Compound; System; Method; Remark; 0 K thermochemical limit for the reaction [eV]
the gas-phase dissociative ionization e⁻ + CH2SH → H2CS + H⁺ + 2 e⁻; parent molecule: sulfanylmethyl radical; PBE0-D3(BJ)//ωB97X-D3(BJ); not checked against measurements; 15.64
gas-phase dissociative electron attachment e⁻ + Ir(hfac)(cod) → Ir(cod) + hfac⁻; cod: 1,5-cyclooctadiene, hfac: hexafluoroacetylacetonato; ωB97M-V//ωB97X-D3(BJ); not checked against measurements; 1.46
neutral loss of OH on electron ionization of gaseous Mo(OH)2 (products: Mo(OH)⁺ + OH + 2 e⁻); -; B2GP-PLYP-D3(BJ)//ωB97X-D3(BJ); not checked against measurements; 11.79
gas-phase ion-pair formation e⁻ + AlH2(vinyl) → AlH2⁺ + C2H3⁻ + e⁻; -; r2SCAN-D4//ωB97X-D3(BJ); not checked against measurements; 10.41
the gas-phase dissociative electron attachment e⁻ + Rh(hfac)(C2H4) → Rh(C2H4)⁻ + hfac; hfac: hexafluoroacetylacetonato; PBE0-D3(BJ)//ωB97X-D3(BJ); not checked against measurements; 3.25
the gas-phase ion-pair formation e⁻ + AsOF3 → AsF3⁺ + O⁻ + e⁻; -; ωB97M-V//ωB97X-D3(BJ); "not checked against measurements; unsure, as CCSD(T) disagrees"; 13.46
gas-phase dissociative electron attachment e⁻ + ZrCp(OH)2 → ZrCp(OH) + OH⁻; -; ωB97M-V//ωB97X-D3(BJ); not checked against measurements; 3.80
electron-impact dissociative attachment of SnCl2(OH) gas forming SnCl(OH) and Cl⁻; -; B2GP-PLYP-D3(BJ)//ωB97X-D3(BJ); not checked against measurements; -1.84
gas-phase dissociative electron attachment e⁻ + Ir(C5Me5)(C2H4)2 → Ir(C2H4)2⁻ + C5Me5; -; PBE0-D3(BJ)//ωB97X-D3(BJ); not checked against measurements; 3.04
gas-phase dissociative ionization e⁻ + GeCl4(py) → GeCl3(py) + Cl⁺ + 2 e⁻; py: pyridine; r2SCAN-D4//ωB97X-D3(BJ); not checked against measurements; 16.23
O⁻ formation from gaseous OsO3 by electron-induced ion-pair dissociation, leaving OsO2⁺; -; CCSD(T)//ωB97X-D3(BJ); "not checked against measurements; some of this molecule's thresholds have a large triples correction"; 14.67
the gas-phase dissociative ionization e⁻ + AlBr2 → AlBr⁺ + Br + 2 e⁻; -; PBE0-D3(BJ)//ωB97X-D3(BJ); not checked against measurements; 11.44
Br⁻ formation from gaseous NiClBr by electron-induced ion-pair dissociation, leaving NiCl⁺; -; ωB97M-V//ωB97X-D3(BJ); not checked against measurements; 9.08
gas-phase dissociative electron attachment e⁻ + Nb(vinyl)Cl4 → NbCl4 + C2H3⁻; -; r2SCAN-D4//ωB97X-D3(BJ); not checked against measurements; 1.54
H⁺ fragment ion production via e⁻ + CuHF → CuF + H⁺ + 2e⁻ in the gas phase; -; PBE0-D3(BJ)//ωB97X-D3(BJ); not checked against measurements; 15.57
the gas-phase dissociative ionization e⁻ + AlMe(OtBu) → AlMe + OtBu⁺ (rearranged) + 2 e⁻; -; PBE0-D3(BJ)//ωB97X-D3(BJ); not checked against measurements; 9.33